Calculated properties

When Sc6FeIn2 [#189] is calculated with DFT (r2SCAN), the 3d-projected electron count per Sc site in the occupied bands is 1.8, the Sc 3d-band center vs. EF (occupied states) is -1.23 eV, the 3d-projected electron count per Fe site in the occupied bands is 6.8, the Fe 3d-band center vs. EF (occupied states) is -2.21 eV, the 5s-projected electron count per In site in the occupied bands is 1.3 and the In 5s-band center vs. EF (occupied states) is -5.71 eV.